crystal  space group  theory  result
La-123 (Ba2Cu3LaO7)  -  HSE06 hybrid DFT  sizes of the largest moments within atomic spheres (Cu) 0.67 μB
Fe3Li2O8Sn  Cc, No. 9  HSE06 hybrid DFT  sizes of the largest moments within atomic spheres (Fe) 4.03 μB; sizes of the largest moments within atomic spheres (O) 0.24 μB
NaMgMnCl6  C2/c  HSE06 hybrid DFT  sizes of the largest moments within atomic spheres (Mn) 3.77 μB
ordered CeBr0.5Cl2.5  Pm, No. 6  HSE06 hybrid DFT  sizes of the largest moments within atomic spheres (Ce) 0.99 μB